DFT results

r2SCAN meta-GGA gives orthorhombic Al6IrPd5 (Immm, No. 71) a ρ × λ (worst axis) of 13.1 ×10⁻¹⁶ Ω m².
r2SCAN meta-GGA predicts that orthorhombic Co2Sc2Ta (Immm, No. 71) has an incompressibility K of 115 GPa.
r2SCAN meta-GGA predicts that Y3Pd4Sn (Pm) has a ΔEf of -0.9 eV/atom.
r²SCAN+rVV10 predicts that trigonal Cl3H2ILa2 (P3m1, No. 156) has a VB1–VB2 splitting of 0.00 eV.
r2SCAN meta-GGA predicts that CaLaPd2In4 (Amm2) has an abs. cross section per particle volume (small sphere in water, 400–700 nm) of 17 μm²/μm³ and an abs. cross section per particle volume (small sphere in water, 700–1350 nm) of 6.1 μm²/μm³.
r²SCAN+rVV10 predicts that orthorhombic BF3H3N (Pbca, No. 61) has an average electron effective mass of 0.62 m_e.
r2SCAN meta-GGA predicts that tetragonal AgCa2MgN (P4/mmm, No. 123) has a spectral extent of optical hyperbolicity of 0.00 eV and a mean imaginary dielectric constant ε₂ due to interband transitions at wavelengths of 800 to 2500 nm of 14.
r2SCAN meta-GGA gives tetragonal Ca2Cu2GePd5 (P4/mbm, No. 127) a ρ × λ (worst axis) of 26.9 ×10⁻¹⁶ Ω m².
r2SCAN meta-GGA predicts that monoclinic Fr5IrO6 (C2/m, No. 12) has a Fermi-level DOS projected onto Ir 5d orbitals (per eV per Ir atom) of 1.71 and a Fermi-level DOS projected onto O 2p orbitals (per eV per O atom) of 0.53.
r²SCAN + spin-orbit coupling gives trigonal Cl6GaHfK (P-31c, No. 163) a hole-band spin splitting of 0.00 meV, a linear spin-splitting coefficient for holes of 0.00 eV Å, a CB spin splitting of 0.00 meV and a SOC-induced spin-splitting parameter α (conduction band) of 0.00 eV Å.
r2SCAN meta-GGA gives monoclinic MgOSc3 (Cm, No. 8) a CIE L* of 77, a color coordinate a* of 1, a CIE b* of 5 and a chroma in the CIE L*a*b* colour space of 5.
r2SCAN meta-GGA gives orthorhombic AuBaGaZn2 (Imm2, No. 44) a ħω_p (intraband, unscreened) of 4.44 eV, a smallest principal value of unscreened ħω_p of 4.15 eV, a lowest-energy plasmon of 10.60 eV, a quasi-static Q_LSPR (−ε1/ε2) at 633 nm of 0.78, a solar absorptance αs (opaque) of 34 % and a T_vis of a 10 nm film of 28 %.
r²SCAN+U predicts that monoclinic Co5O8 (C2, No. 5) has an electron effective mass along b of 2.5 m_e, a me* along a of 2.8 m_e and a conduction-band effective mass normal to the (001) plane of 15 m_e.
r2SCAN meta-GGA predicts that rock-salt yttrium phosphide (Fm-3m, No. 225) has an abs. cross section per particle volume (small sphere in water, 400–700 nm) of 12 μm²/μm³ and an abs. cross section per particle volume (small sphere in water, 700–1350 nm) of 4.1 μm²/μm³.
r2SCAN meta-GGA gives monoclinic ordered GeTe0.2Se0.8 (C2/m, No. 12) a C44 of 41.1 GPa, a C55 of 51.4 GPa, a C66 of 63.4 GPa, a C15 of -9.3 GPa, a C25 of -17.4 GPa and a C35 of 20.5 GPa.
r²SCAN+rVV10 gives tetragonal Cl5NbOTl2 (I4mm, No. 107) an average electron effective mass of 1.50 m_e.